{"formula": "a free-standing (111) film of 8 cation layers cut from polar orthorhombic (Pca21) ZrO2", "case": "polar axis c, with 1 × (F⁻ added on the positive face and O replaced by F on the negative face) per 46 Å² cell", "xc": "r²SCAN+rVV10", "remark": "not checked against measurements", "deviation of the cation interplanar spacing d_7,8 from its bulk value (planes indexed from the surface with positive polarization charge) [%]": -0.4}
{"formula": "Si-terminated MnP-type RhSi(011) with one Si atom replaced by Br at a depth of 2.6 Å", "case": "b < a < c setting", "xc": "rev-vdW-DF2", "signed vertical distance of Br above the clean slab's top atoms [Å]": -2.42, "Br displacement from the ideal lattice site [Å]": 0.14, "distance between Br and the closest Rh atom [Å]": 2.52, "distance between Br and the closest Si atom [Å]": 2.87, "QTAIM charge of Br [e]": -0.14, "maximum displacement of the host atoms [Å]": 0.52}
{"formula": "bare TiN(100) slab", "case": "reaction SiMe2(NMe2)2 → C6H17N2Si* + H* (by C-H scission, on the surface's metal atoms; SiMe2(NMe2)2 = bis(dimethylamino)dimethylsilane), 1.16 nm² supercell, gas pressure 10 Pa", "xc": "transition-state theory on optB88-vdW//r²SCAN+rVV10", "remark": "r2SCAN+rVV10 missed its lab check on sticking probabilities; assumes that the H is carried off; with estimated vibrations", "log10(r_net / s⁻¹) per site at 150 °C, competing reactions neglected": -7.9, "log10(r_net / s⁻¹) per site at 250 °C, competing reactions neglected": -7.4, "log10(r_net / s⁻¹) per site at 350 °C, competing reactions neglected": -7.1, "log10(r_net / s⁻¹) per site at 450 °C, competing reactions neglected": -6.8}
{"formula": "non-crystalline SiO₂ with 4.1 surface OH groups per square nanometer", "case": "pyridine adsorbed, 1.45 nm² surface unit cell", "xc": "transition-state theory on rev-vdW-DF2//r²SCAN+rVV10", "remark": "not checked against measurements; one patch of a glass that a learned potential made; the slab has a lower form", "Arrhenius activation energy of molecular desorption at 250 °C [eV]": 1.06, "log10(k_des/s⁻¹) for molecular desorption at 150 °C": 4.1, "log10(k_des/s⁻¹) for molecular desorption at 250 °C": 6.5, "log10(k_des/s⁻¹) for molecular desorption at 350 °C": 8.1, "log10(k_des/s⁻¹) for molecular desorption at 450 °C": 9.3}
{"formula": "polar o-phase (Pca21) Hf₀.₅Zr₀.₅O₂ (011) film with 4 layers of metal ions and vacuum on both sides", "case": "polar axis c, Hf and Zr in alternate planes, 1×2 cell, with 1 × (O²⁻ added on the positive face and O²⁻ taken off on the negative face) per 75 Å² cell, faces named by its polarization as cut", "xc": "one-shot HSE06 on r²SCAN+rVV10 orbitals and geometries", "remark": "not checked against measurements", "parent bulk phase energy with the monoclinic (P21/c) bulk set to zero [meV per cation]": 66.1}
{"formula": "gaseous SnOCl⁺", "case": "singlet, rearranged, cation of: chlorooxotin", "xc": "ωB97X-D3(BJ)", "harmonic wave number ν̃ of vibration 1 of 3 in order of increasing energy [cm^-1]": 201, "harmonic wave number ν̃ of vibration 2 of 3 in order of increasing energy [cm^-1]": 596, "harmonic wave number ν̃ of vibration 3 of 3 in order of increasing energy [cm^-1]": 746}
{"formula": "gaseous GeHF3⁺", "case": "doublet, cation of: trifluorogermane", "xc": "ωB97X-D3(BJ)", "r(Ge-H) [Å]": 2.002, "centre-to-ligand Ge–F distance [Å]": 1.662, "F–Ge–F valence angle [deg]": 119, "smallest fluorine–germanium–hydrogen angle [deg]": 95, "∠(F–Ge–H)_max [deg]": 96}
{"formula": "an isolated pair of neutral S and Ag atoms", "case": "lowest electronic state found, head-on collision, by centre-of-mass energy", "xc": "scalar-relativistic PBE0", "remark": "not checked against measurements", "internuclear separation at closest approach for E = 1 eV [Å]": 1.757, "internuclear separation at closest approach for E = 3 eV [Å]": 1.669, "internuclear separation at closest approach for E = 10 eV [Å]": 1.493, "internuclear separation at closest approach for E = 30 eV [Å]": 1.273, "internuclear separation at closest approach for E = 100 eV [Å]": 1.013, "internuclear separation at closest approach for E = 300 eV [Å]": 0.793}
{"formula": "Si_Ir antisite 0.8 Å below the Si-terminated IrSi(011) surface", "case": "b < a < c setting", "xc": "r²SCAN+rVV10 on rescaled rev-vdW-DF2 geometries", "remark": "the same calculation in rev-vdW-DF2 missed its lab check on pure metals; metastable, as the impurity lies lower away from the site", "formation energy of substitutional Si on the Ir site (referenced to the elemental solids) [eV]": 1.03}
{"formula": "zircon (ZrSiO₄)", "case": "complex of an interstitial hydrogen atom and a zirconium vacancy (Hᵢ–V_Zr), most stable configuration of each charge state", "xc": "DD-r²SCAN", "remark": "not checked against measurements", "min eig(P_ij), elastic dipole tensor, q = -1, E_F − E_VBM = 0 (positive for expansion) [eV]": -2.9, "elastic dipole P_mid (intermediate eigenvalue, positive for outward expansion of the crystal), charge -1, E_F = VBM [eV]": 9.2, "largest principal value of the elastic dipole tensor in charge state -1 with the Fermi level at the VBM (positive for lattice expansion) [eV]": 13.9}
{"formula": "gas-phase reaction InMe2(dmp) + HF → InMe2F + NMe2Pr", "case": "dmp: 3-dimethylaminopropyl", "xc": "ωB97M(2)//PBE0-D3(BJ)", "remark": "not checked against measurements; the barrier from the reactants' complex may be much higher", "H_TS − ΣH(separated reactants) at 298 K, one step [kJ mol⁻¹]": 26.1}
{"formula": "polar o-ZrO₂ with 3.12% of the cations replaced by Sr and 1.56% of the O sites left vacant as compensation", "case": "(001) film, -1% epitaxial strain, one Zr₃₁SrO₆₃ SQS supercell", "xc": "r²SCAN+rVV10", "volume/cation [Å³]": 33.70, "mean anion polar displacement (fluorite reference) [Å]": 0.291, "average in-plane normal stress, (σ_1 + σ_2)/2, tension positive [GPa]": -4.4}
{"formula": "gas-phase reaction Os(PF3)4 → Os(PF3)3 + PF3", "xc": "ωB97M-V//PBE0-D3(BJ)", "remark": "this method missed its lab check; a ground state's spin is unsure", "bond dissociation enthalpy, ΔH_298 [kJ mol⁻¹]": 218.2, "reaction Gibbs energy, Δ_rG, at T = 298 K and p = 1 bar [kJ mol⁻¹]": 162, "reaction Gibbs energy, Δ_rG, at T = 500 K and p = 1 bar [kJ mol⁻¹]": 122, "reaction Gibbs energy, Δ_rG, at T = 700 K and p = 1 bar [kJ mol⁻¹]": 82}
{"formula": "Ta vacancy in a stack of amorphous HfO2 between TaN(001) electrodes with 4.8 more O per nm²", "case": "site in the electrode's interface layer (interface 1), CN(N) = 5, CN(O) = 1, 8.0×10¹³ cm⁻²", "xc": "r²SCAN", "remark": "one site in one model", "shortest O-N distance across the vacancy [Å]": 2.64}
{"formula": "diamond cubic Si", "sg": "Fd-3m", "case": "interstitial Ir, net spin 1 μB at charge 0 and 0 μB at charge -1", "xc": "HISS", "remark": "this method missed its lab check", "acceptor ionization energy (0/-) [eV]": 0.91, "E_c − ε(0/-) [eV]": 0.51}
{"formula": "amorphous InGaZnO₄ quenched at 270 K/ps", "case": "Zn atom (bonded to 4 O; 3.85 Å from the defect) at an O vacancy holding one H (charge -1; as H on metal; the missing O was bonded to 2 In and 2 Ga; nearest metals Ga at 1.8 Å, Ga at 2.3 Å, In at 2.5 Å, Zn at 3.4 Å and In at 3.5 Å)", "xc": "r²SCAN", "remark": "such values missed their lab check; a learned potential made the glass; the structure isn't a minimum in HSE06; it may ionize in a larger cell; metals trap two of the electrons, and in HSE06 such forms are almost never as stable as charge +1; includes a lasting rearrangement of the glass", "⁶⁷Zn C_Q [MHz]": 19.4, "asymmetry η_Q of the quadrupole coupling tensor": 0.65}